When ordered Hf1.5Ti0.5Fe (space group #38) (in the unit cell of Hf3TiRu2) is calculated with r2SCAN, the density of states within about 0.2 eV of the Fermi level is 1.041 states/eV per atom, the spin polarisation near the Fermi level is -37.72 % and the largest spin moment on one atom is 1.776 μB.

We ran PBEsol+DMFT on Hf2VAl (space group #123) and found that its largest lasting moment of a d shell in the paramagnet is 1.276 μB, its largest instantaneous moment of a d shell is 2.188 μB and its mass enhancement of the quasiparticles is 2.052.

We ran PBEsol on CoPd2 (space group Immm) (+1.5% biaxial strain in the (001) plane) and found that its longest distance from Co to its first shell of neighbours is 2.720 Å and its strain normal to the (001) plane is -1.306 %.

We ran r2SCAN+rVV10 on Zr5Se6Te4 (space group P-3m1) (+1% biaxial strain in the (0001) plane, other dimensions held) and found that its mean distance to the nearest neighbour is 2.770 Å, its shortest distance from Se to its first shell of neighbours is 2.686 Å and its longest distance from Se to its first shell of neighbours is 2.717 Å.

When Ti7InN2 (space group Fm-3m) is calculated with HSE06 (remark: without LO-TO splitting), the top optical phonon is 614 cm⁻¹.

We ran SCAN on Cu2CoSn (space group #216) (in the unit cell of Au2CoSn) and found that its density of states within about 0.2 eV of the Fermi level is 0.294 states/eV per atom, its mean Fermi velocity is 9.083 10⁵ m/s, its spin polarisation near the Fermi level is -14.48 % and its largest spin moment on one atom is 1.938 μB.

When Fe13Co2 (space group #12) is calculated with SOGGA11, the net moment is 2.3 μB per atom.

When Ti3Ta2NbGe4 (space group #38) (ε_biax = +1% in the (001) plane) is calculated with r2SCAN, the longest distance from Nb to its first shell of neighbours is 2.747 Å and the strain normal to the (001) plane is -0.665 %.

When NbPt2Se4Te2 (space group #8) (+1% [010] uniaxial strain) is calculated with HSE06, the computed band gap is 0.0 eV.

When CdSn2S3 (space group #139) is calculated with MACE-MPA-0 (machine-learned potential), the energy of formation is -0.4 eV per atom.

When Kr (space group #194) is calculated with vdW-DF3-opt1, the volume is 42 Å³ per atom.

When Au2AgSb (space group #123) is calculated with LDA, the computed band gap is 0.0 eV.

When cubic SrVO3 (space group #221) (+6.75% shear deformation between [110] and [001]) is calculated with revTPSS (remark: doubtful), the energy relative to the unstrained cell is 19.20 meV/atom and the shear stress is 8.019 GPa.

When CaIn2Po4 (space group I422) is calculated with PET-MAD-S 1.6 (machine-learned potential), the elastic constant C44 is 10.71 GPa and the Poisson's ratio (Hill average) is 0.365.

When Mn4FeAl2O (space group #164) is calculated with SevenNet-l3i5 (machine-learned potential) (remark: doubtful: it relaxed to a cell whose proportions differ from the given one's by over 8%), the lowest optical phonon at the zone centre (negative if imaginary) is 83.45 cm⁻¹.

We ran SevenNet-0 (machine-learned potential) on GaAl4B3As8 (space group Cm) and found that its volume is 20 Å³ per atom.